O₂ on the Re(0001) surface with 3/4 monolayer of preadsorbed oxygen; BEEF-vdW (VASP); barrier to O₂ dissociation 0.13 eV; dissociative adsorption energy of O₂ -6.10 eV; work function prior to adsorption of O₂ 6.49 eV
O₂ on the Ag(111) surface with 1/4 monolayer of preadsorbed oxygen; PET-MAD (a learned potential); barrier to O₂ dissociation 0.75 eV; dissociative adsorption energy of O₂ 0.0172 eV
O₂ interacting with the +2%-strained W(110) slab carrying 3/4 ML of chemisorbed oxygen; r2SCAN (VASP); barrier to O₂ dissociation 0.00 eV; dissociative adsorption energy of O₂ -7.55 eV; work function prior to adsorption of O₂ 5.77 eV
O2 on Nb(110) at -2% strain, with oxygen at 1/2 ML; PET-MAD (a learned potential); barrier to O₂ dissociation 0.00 eV; dissociative adsorption energy of O₂ -10.4 eV